Calculated properties

| formula | symmetry | functional | remark | total energy with respect to the Pnma structure [meV atom⁻¹] |
|---|---|---|---|---|
| PtSi | P6₃/mmc | PBEsol | doubtful: it includes the strain energy of another functional's geometry | 106.2 |
| cubic SrRuO₃ | - | PBE | doubtful: it includes the strain energy of another functional's geometry | 14.15 |
| rock-salt GeS | Fm3̄m | rev-vdW-DF2 | - | 42.80 |
| NiSi | F4̄3m | MACE-MPA-0 (machine-learned potential) | - | 782.8 |
| beta-SnS | - | r²SCAN+rVV10 | - | 20.68 |
| LiTaO3 | Cmcm | RPBE | doubtful: it includes the strain energy of another functional's geometry | -8.47 |
| HAlO₂ | Pmmn | MACE-MPA-0+D3(BJ) (machine-learned potential) | - | 56.50 |
| BaCl₂ | P3̄m1 | TPSS | doubtful: it includes the strain energy of another functional's geometry | 96.80 |
| rock-salt SnSe | - | SevenNet-0 (machine-learned potential) | doubtful: it includes the strain energy of another functional's geometry | 6.01 |
| anatase TiO₂ | I4₁/amd | r2SCAN | - | -67.08 |
| corundum-type Ti₂O₃ | - | PBE | - | -25.96 |
| CoP | Fm-3m | LAK | doubtful: it includes the strain energy of another functional's geometry | 515.1 |